Calculated properties

Formula, Space group, Case, Theory, mh* (harmonic average over directions) [m_0]
lithium indium sulfide, Pmmm, -, DFT-PBE, 0.543
Ag2TaNbO6, R3, at 6 GPa, GLLB-SC, 2.052